Calculated properties

hafnium diselenide [Pbca, no. 61] by r2SCAN meta-GGA (remark: without LO-TO splitting) => highest Γ-point phonon frequency 245 cm^-1
CaSc2AlO [P4/mmm, no. 123] by HSE12s => atomic volume 18.3 Å3/atom
zirconium nitride [P63/mmc, no. 194] by WC => formation energy from the elements -2.12 eV atom⁻¹ [expt.: ZrN (Fm-3m): formation enthalpy -87 kcal/mol (298 K)]
tantalum diantimonide [I4/mmm, no. 139] by MS1 => atomic volume 21.0 Å3/atom
TlLiZn3O4 [Cm, no. 8], using the TlLiCd3O4 cell parameters by HSE06 hybrid DFT (remark: doubtful: a control may not isolate what it is meant to, or may not be quite as described) => calculated bandgap energy 3.10 eV
NaGaPH [P3m1, no. 156] by PET-MAD-S 1.6 (machine-learned potential) => formation energy from the elements -0.44 eV atom⁻¹
Ac2SeSBr2 [P-4m2, no. 115], biaxially strained by +1.5% in the (001) plane by LDA (VWN) => calculated bandgap energy 2.77 eV
LaTaNbCu2 [I-4m2, no. 119], using the LaTaNbIr2 cell parameters by r2SCAN meta-GGA => calculated bandgap energy 0.00 eV